otherwise clean silicon (001)-(2×1) surface, reaction SiHCl* → SiH* + Cl* (decomposition of an adsorbed fragment; the group's Cl moves to a surface Si atom that is two bonds from its site) bridging the two atoms of one dimer (Si and Si), surface supercell of 2.36 nm² by RPBE//r2SCAN+rVV10 (remark: not checked against measurements) => reaction energy (negative = exothermic) 0.15 eV